Computed values

At the r²SCAN level, MnFeAl [P4/nmm] shows a n(Mn 3d) per atom summed over filled states of 5.6, a manganese 3d band centre (filled states only, Fermi level at zero) of -3.27 eV, a n(Fe 3d) per atom summed over filled states of 6.8, an iron 3d band centre (filled states only, Fermi level at zero) of -2.58 eV, a n(Al 3p) per atom summed over filled states of 2.7 and an aluminum 3p band centre (filled states only, Fermi level at zero) of -3.79 eV.
At the HSE level, tetragonal CsBaUO$_{4}$ (cesium barium uranium oxide) [I4mm] shows a largest absolute integrated magnetization in any U atomic sphere of 0.84 μ_B.
According to r²SCAN, triclinic Ba$_{2}$InPuO$_{6}$ (barium indium plutonium oxide) [P$\bar{1}$] has a ΔE$_{hull}$ of 0.0 meV atom⁻¹, a crystal binding energy relative to isolated atoms of 5.54 eV atom⁻¹, a ρ$_{calc}$ of 7.78 g/cm^3 and a ΔE$_{f}$ with SOC of -2.905 eV atom⁻¹.
At the r²SCAN level, hexagonal Y-Pd-Pt compound YPd$_{2}$Pt$_{3}$ [P6/mmm] shows a 4d-projected local density of states at the Fermi level per eV per yttrium atom of 0.21, a 4d-projected local density of states at the Fermi level per eV per palladium atom of 0.63 and a 5d-projected local density of states at the Fermi level per eV per platinum atom of 0.84.
At the r2SCAN+rVV10 level, NaH2ICl8 [C2/m] shows an energy offset between the first and second valence bands of 0.16 eV.
According to r2SCAN+rVV10, NaSnP [P63mc] has a computed SOC-corrected minimum direct gap of 1.60 eV.
At the HSE level, monoclinic CaV$_{2}$O$_{2}$F$_{8}$ [C2/m] shows a computed bandgap energy of 5.2 eV.
According to r²SCAN, Ca2PtInO6 [P21/c] has a 44 component of the elastic stiffness tensor in Voigt notation of 76.2 GPa, a 55 component of the elastic stiffness tensor in Voigt notation of 52.7 GPa, a 66 component of the elastic stiffness tensor in Voigt notation of 68.8 GPa, a 15 component of the elastic stiffness tensor in Voigt notation of -1.2 GPa, a 25 component of the elastic stiffness tensor in Voigt notation of 1.7 GPa and a 35 component of the elastic stiffness tensor in Voigt notation of -2.6 GPa.
At the r²SCAN level, double perovskite Ba$_{2}$InTaO$_{6}$ shows a 11 component of the elastic stiffness tensor in Voigt notation of 278 GPa, a 12 component of the elastic stiffness tensor in Voigt notation of 100 GPa and a 44 component of the elastic stiffness tensor in Voigt notation of 89.5 GPa.
At the r2SCAN+rVV10 shifted to the HSE06 gap level, monoclinic C$_{16}$H$_{14}$S$_{4}$ [P2$_{1}$/c] shows a direct absorption edge (α = 1 μm⁻¹) of 3.00 eV, a computed offset of the absorption onset above the band gap of 0.14 eV, a direct absorption edge (α = 10 μm⁻¹) of 3.53 eV, a direct absorption coefficient at 589 nm of 0.00 per μm and a maximum theoretical PV efficiency for a 0.5-micrometer-thick absorber (direct absorption only) of 4.4 %.
According to r²SCAN, LiDySn [P63mc] has a minimum Li–Sn interatomic distance of 2.70 Å and a minimum Li–Dy interatomic distance of 3.10 Å.
At the r2SCAN+rVV10 level, monoclinic Tl$_{2}$TaCl$_{4}$F$_{2}$ [C2/m] shows a conduction-band density-of-states effective mass of 11 m0, a 300 K effective density of conduction-band states N$_{C}$ of 9.2e+20 per cm³, a CB1–CB2 separation within the CBM spin channel of 0.01 eV, a hole effective mass of 4.5 m0, a hole DOS effective mass of 5.0 m0 and a 300 K effective density of valence-band states N$_{V}$ of 2.8e+20 per cm³.
According to HSE, cubic Ce$_{2}$Ti$_{2}$O$_{7}$ (cerium titanium oxide) [Fd$\bar{3}$m] has a computed bandgap energy of 2.3 eV.
According to r²SCAN, Ac2MgH8 [Imm2] has a ΔE$_{hull}$ of 32 meV atom⁻¹, a crystal binding energy relative to isolated atoms of 3.03 eV atom⁻¹, a ρ$_{calc}$ of 6.12 g/cm^3 and a ΔE$_{f}$ with SOC of -0.530 eV atom⁻¹.
At the r²SCAN level, CoNiCu2 [R3m] shows a minimum Co–Ni interatomic distance of 2.46 Å and a shortest Cu–Cu bond length of 2.49 Å.
At the r²SCAN level, GdReH9 [P63/mmc] shows a magnitude of the Gd spin magnetic moment with spin-orbit coupling of 6.86 μ_B.